Computed values

GdAgO2 (space group R-3m) | GGA-PBEsol | computed band gap 2.3 eV
AlIn2PAs2 (space group P3m1), under an applied pressure of 6 GPa | HSE12s | computed minimum direct energy gap 1.677 eV